Calculated properties

1. gas-phase protolysis TaH(NH2)2Cp2 + NH3 → Ta(NH2)3Cp2 + H2: ωB97M-V//ωB97X-D3(BJ) (remark: this method missed its lab check on activation energies) activation enthalpy at 298 K relative to the separated reactants on the singlet surface 92.4 kJ/mol
2. exchange reaction BCl2CH3(g) + Al(CH3)3(g) → BCl(CH3)2(g) + Al(CH3)2Cl(g): r2SCAN-D4//ωB97X-D3(BJ) (remark: not checked against measurements) activation enthalpy at 298 K relative to the separated reactants on the singlet surface -14.5 kJ/mol
3. reaction of NbCl2F3 with HCl to form NbCl3F2 and HF in the gas phase: ωB97M-V//ωB97X-D3(BJ) (remark: this method missed its lab check on activation energies; the saddle lies below the separated products) activation enthalpy at 298 K relative to the separated reactants on the singlet surface 25.6 kJ/mol
4. reaction of HfI4 with H2O2 to form Hf(OOH)I3 and HI in the gas phase: r2SCAN-D4//ωB97X-D3(BJ) (remark: the same calculation in ωB97M-V missed its lab check on activation energies) activation enthalpy at 298 K relative to the separated reactants on the singlet surface -11.9 kJ/mol
5. protonolysis reaction Al(CH3)2Cl + HN(CH3)2 → Al(N(CH3)2)(CH3)Cl + CH4 in the gas phase: PW6B95-D3(BJ)//ωB97X-D3(BJ) (remark: the same calculation in ωB97M-V missed its lab check on activation energies) activation enthalpy at 298 K relative to the separated reactants on the singlet surface 8.9 kJ/mol
6. reaction of Si(CH3)3(OH) with H2O to form Si(CH3)2(OH)2 and CH4 in the gas phase: CCSD(T)//ωB97X-D3(BJ) (remark: the same calculation in ωB97M-V missed its lab check on activation energies) activation enthalpy at 298 K relative to the separated reactants on the singlet surface 183.4 kJ/mol
7. the gas-phase ligand exchange B(CH3)3 + GeH4 → BH(CH3)2 + GeH3CH3: PBE0-D3(BJ)//ωB97X-D3(BJ) (remark: not checked against measurements) activation enthalpy at 298 K relative to the separated reactants on the singlet surface 125.2 kJ/mol
8. reaction of RuF5 with HBr to form RuBrF4 and HF in the gas phase: CCSD(T)//ωB97X-D3(BJ) (remark: the same calculation in ωB97M-V missed its lab check on activation energies; its basis overbinds saddles with such heavy atoms, so the barrier is probably too low) activation enthalpy ΔH‡ at 298 K (quartet pathway, relative to isolated reactants) -62.5 kJ/mol
9. reaction of ZrF4 with HBr to form ZrBrF3 and HF in the gas phase: PW6B95-D3(BJ)//ωB97X-D3(BJ) (remark: the same calculation in ωB97M-V missed its lab check on activation energies; the saddle lies below the separated products) activation enthalpy at 298 K relative to the separated reactants on the singlet surface 18.1 kJ/mol
10. formation of Ni(SiCl3)Cl from NiCl2 and SiCl2 via gas-phase insertion: PBE0-D3(BJ)//ωB97X-D3(BJ) (remark: the same calculation in ωB97M-V missed its lab check on activation energies; spin-contaminated) activation enthalpy at 298 K relative to the separated reactants on the singlet surface -29.4 kJ/mol
11. the gas-phase addition OsO4 + GeH4 → OsO2(GeH3O)(OH): CCSD(T)//ωB97X-D3(BJ) (remark: not checked against measurements; its basis overbinds saddles with such heavy atoms, so the barrier is probably too low) activation enthalpy at 298 K relative to the separated reactants on the singlet surface 63.4 kJ/mol
12. the gas-phase protolysis SiH(N(CH3)2)3 + PH3 → CH3N(CH3)SiH(PH2)N(CH3)CH3 + HN(CH3)2: PBE0-D3(BJ)//ωB97X-D3(BJ) (remark: the same calculation in ωB97M-V missed its lab check on activation energies) activation enthalpy at 298 K relative to the separated reactants on the singlet surface 124.7 kJ/mol
13. gas-phase reaction MoH2Cp2 + Si(OCH3)(OSiH3)3 → MoH2(CH3O)Cp + Si(OSiH3)3(cyclo[CHCHCHCHCH]), second reactant: a molecular model of a methoxy group; surface modeled: silica: PW6B95-D3(BJ)//ωB97X-D3(BJ) (remark: not checked against measurements; the saddle lies below the separated products) activation enthalpy at 298 K relative to the separated reactants on the singlet surface 194.7 kJ/mol
14. gas-phase abstraction from the tantalum complex Ta(N(CH3)2)5 by CH3, yielding Ta(CH3NCH2)(N(CH3)2)4 and CH4: r2SCAN-D4//ωB97X-D3(BJ) (remark: the same calculation in ωB97M-V missed its lab check on activation energies) doublet TS enthalpy relative to isolated reactants (T = 298 K) 11.8 kJ/mol
15. the gas-phase protolysis BBr3 + CH3CH2OH → BBr2OCH2CH3 + HBr: CCSD(T)//ωB97X-D3(BJ) (remark: the same calculation in ωB97M-V missed its lab check on activation energies; its basis overbinds saddles with such heavy atoms, so the barrier is probably too low) activation enthalpy at 298 K relative to the separated reactants on the singlet surface 5.6 kJ/mol
16. exchange reaction GeH3Cl(g) + AlH3(g) → GeH4(g) + AlH2Cl(g): r2SCAN-D4//ωB97X-D3(BJ) (remark: not checked against measurements) activation enthalpy at 298 K relative to the separated reactants on the singlet surface -17.8 kJ/mol